First-principles data

| compound | case | method | remark | result |
|---|---|---|---|---|
| the reaction WBr5(g) + 9/4 Si2H6(g) → WSi2(s) + 5/2 SiBr2(g) + 27/4 H2(g) | - | CCSD(T) with measured sublimation enthalpies and rev-vdW-DF2's formation energy of the solid | - | ΔH_298K for the reaction -1.72 eV |
| single Bi adatom at a densely packed step edge of Al(100) | - | transition-state theory on RPBE with r²SCAN+rVV10's prefactor | the same calculation in r2SCAN+rVV10 missed its lab check on barriers | on-terrace surface-diffusion hopping rate per path at 25 °C 1100 s⁻¹; on-terrace surface-diffusion hopping rate per path at 100 °C 72000 s⁻¹; on-terrace surface-diffusion hopping rate per path at 250 °C 8.8e+06 s⁻¹; on-terrace surface-diffusion hopping rate per path at 400 °C 1.3e+08 s⁻¹ |
| perovskite modification of BaTiO$_3$ | (001) film pseudomorphic on LaNiO$_3$, P4mm phase, pseudocubic notation with a ≤ b | r²SCAN+rVV10 | not checked against measurements; the cell is polar, so this may be a frozen ferroelectric's response | ionic polarization calculated from formal charges 47.4 μC/cm2 |
| c-In$_2$O$_3$ | vanadium-for-In substitution, charge +1, spin 1/2, on the In site with 6 O at a mean 2.19 Å, about C2 symmetry, nucleus: In with 6 O at 2.11 to 2.26 Å, 3.83 Å from the atom with the most spin, mean of 2 alike | HSE06 | the isotropic part lacks core polarization | smallest-magnitude principal component of the indium-115 hyperfine interaction 17.1 MHz; principal ¹¹⁵In hyperfine coupling constant of intermediate magnitude 17.6 MHz; principal ¹¹⁵In hyperfine coupling constant of largest magnitude 19.0 MHz |